Task: estimate the r2SCAN+rVV10 result for the reaction EtSH → SEt* + H* (by S-H scission, opening one of the surface's Si-O bonds; EtSH = ethanethiol) on amorphous SiO₂ with 4.1 OH per 100 Å² of surface (1.45 nm² surface unit cell) (remark: one patch of a glass that a learned potential made; the slab has a lower form).
Answer: final-state (FS) bond length of the new H–O bond 0.97 Å and final-state (FS) bond length of the new S–Si bond 2.12 Å